DFT results

Formula; Case; Theory; Remark; (0/-1) charge transition level above the VBM of Si0.75Ge0.25 [eV]
interstitial H near the interface of HfO2/SiO2 on Si0.75Ge0.25(001) strained to Si; 1.4 Å into the amorphous SiO2 from interface 4, the lower (001) face of Si0.75Ge0.25 against SiO2, bonded to 1 Si at charge +1, bonded to 1 Si at charge -1; TASK; "one site in one model; its rebonding leaves an atom further out short of a bond; the same calculation in HSE06 missed its lab check"; 0.53